Task: estimate the r²SCAN result for Na on Si's site in 4H-SiC in P63mc (4H polytype, quasi-cubic (k) Si site, neutral, 3 unpaired electrons).
Answer: Na-C bond length (3 nearest C atoms) 2.19 Å, longitudinal force constant Φ_L(Na–C) for the 3 C atoms nearest to Na 5.4 eV/Å², 4th shortest Na–C interatomic distance 2.23 Å and bond-stretching force constant k between Na and its 4th closest C atom 4.8 eV/Å²